When the CH2C(O)O + O → CHC(O)O + OH reaction with all species adsorbed on Rh(111) is calculated with harmonic transition-state theory on RPBE//rev-vdW-DF2, the log10 of the forward rate coefficient in s⁻¹ per surface site at 200 °C, for unit coverages of the reactants is -4.0, the log10 of the forward rate coefficient in s⁻¹ per surface site at 300 °C, for unit coverages of the reactants is -1.0, the log10 of the forward rate coefficient in s⁻¹ per surface site at 400 °C, for unit coverages of the reactants is 1.1 and the base-10 logarithm of the per-site reverse rate constant in s⁻¹ at 300 °C and unit coverages is 1.1.